First-principles data

Within DD-RSH-CAM, the point defect F_O in rocksalt BaO (space group Fm3̄m, cubic) is found to have a transition level above valence band (+1/0) of 4.58 eV and a transition level below conduction band (+1/0) of 0.00 eV.